Crystal	Case	Theory	Quadrupolar coupling constant of ⁹¹Zr [MHz]	η	Voronoi spin population of the atom [electrons]	l = 0 projected spin population in the atom's PAW sphere [electrons]	net p-electron spin within the atom's projector augmented-wave sphere [electrons]	Atomic d spin population ρd (PAW sphere) [electrons]
m-ZrO2	Ge dopant on a Zr site, charge +1, spin 1/2, about C1 symmetry, nucleus: Zr with 7 O at 2.03 to 2.22 Å, 2.21 Å from the atom with the most spin	HSE06 hybrid DFT	-36.3	0.08	-0.011	-0.002	-0.001	-0.008